First-principles data

We ran BLYP on Ca4GdO(BO3)3 (Cm, #8) and found that its effective isotropic shear modulus μ is 42.5 GPa, its polycrystalline Young's modulus E is 111 GPa, its Poisson coefficient ν in the isotropic approximation is 0.301, its C11 is 156 GPa, its C12 is 57.5 GPa and its C13 is 67.9 GPa.